KCu3Zr2O6 (P63/mcm); r2SCAN; E_f -2.2 eV atom⁻¹